crystal  case  theory  remark  result
polar orthorhombic (Pca21) HfO2 with Yb on 12.5% of the cation sites and compensating vacancies on 3.12% of the O sites  stress-free, one quasi-random Hf28Yb4O62 cell, single domain, axis 1 the long one and 3 along the polarization as counted from fluorite  r²SCAN  not checked against measurements  piezoelectric coefficient e33 -0.62 C/m²; piezoelectric coefficient e31 -0.52 C/m²; piezoelectric coefficient e32 -1.02 C/m²; piezoelectric coefficient e15 0.10 C/m²; piezoelectric coefficient e24 0.64 C/m²
wurtzite GaN with La on 16.7% of the cation sites  (0001) film at +1% biaxial strain, one quasi-random Ga40La8N48 cell, single domain  r2SCAN+rVV10  not checked against measurements  piezoelectric coefficient e33 1.04 C/m²; piezoelectric coefficient e31 -0.45 C/m²; piezoelectric coefficient e15 -0.41 C/m²; substrate-clamped piezoelectric coefficient (e31,f) -0.81 C/m²
Al₀.₇₅Sc₀.₂₅N (wurtzite), Zr content 6.25% of cation sites, compensating cation vacancies 2.08% of cation sites  stress-free, one quasi-random Al32Sc12Zr3N48 cell, single domain  LDA  not checked against measurements  piezoelectric coefficient e33 3.00 C/m²; piezoelectric coefficient e31 -0.75 C/m²; piezoelectric coefficient e15 -0.24 C/m²; substrate-clamped piezoelectric coefficient (e31,f) -2.75 C/m²
polar orthorhombic (Pca21) HfO₂ with Lu on 18.8% of the cation sites and compensating vacancies on 4.69% of the O sites  stress-free, one quasi-random Hf26Lu6O61 cell, single domain, axis 1 the long one and 3 along the polarization as counted from fluorite  GGA-PBEsol  not checked against measurements; the polar phase is strongly distorted; a more distorted form of the stress-free polar phase is lower  piezoelectric coefficient e33 0.19 C/m²; piezoelectric coefficient e31 0.94 C/m²; piezoelectric coefficient e32 -0.07 C/m²; piezoelectric coefficient e15 0.36 C/m²; piezoelectric coefficient e24 0.87 C/m²
wurtzite AlN with 8.33% of the anions replaced by As  stress-free, Al48N44As4 cell, single domain  HSE06  not checked against measurements  piezoelectric coefficient e33 1.40 C/m²; piezoelectric coefficient e31 -0.45 C/m²; piezoelectric coefficient e15 -0.29 C/m²; substrate-clamped piezoelectric coefficient (e31,f) -0.82 C/m²
wz-AlN with a cation-site In concentration of 16.7%  (0001) film at +2% biaxial strain, one quasi-random Al40In8N48 cell, single domain  LDA  not checked against measurements  piezoelectric coefficient e33 1.84 C/m²; piezoelectric coefficient e31 -0.53 C/m²; piezoelectric coefficient e15 -0.27 C/m²; substrate-clamped piezoelectric coefficient (e31,f) -1.18 C/m²
ZnO (wurtzite), Li content 16.7% and B content 16.7% of cation sites  stress-free, one quasi-random Zn32Li8B8O48 cell, single domain  r2SCAN+rVV10  not checked against measurements  piezoelectric coefficient e33 1.35 C/m²; piezoelectric coefficient e31 -0.48 C/m²; piezoelectric coefficient e15 -0.38 C/m²; substrate-clamped piezoelectric coefficient (e31,f) -1.17 C/m²
ZnS in the wurtzite structure  stress-free, single domain  LDA  not checked against measurements  piezoelectric coefficient e33 0.19 C/m²; piezoelectric coefficient e31 -0.17 C/m²; piezoelectric coefficient e15 -0.11 C/m²; substrate-clamped piezoelectric coefficient (e31,f) -0.23 C/m²